Computed values

Formula	Case	Functional	Mean Z* of Nb [e]	Mean Z* of Zr [e]	Mean Z* of Sr [e]	Mean Z* of O [e]
polar orthorhombic (Pca21) ZrO<sub>2</sub> with Sr on 3.12% of the cation sites and Nb on 6.25% of the cation sites	fully relaxed, single Zr<sub>29</sub>Nb<sub>2</sub>SrO<sub>64</sub> SQS	r²SCAN+rVV10	6.27	5.39	2.65	-2.68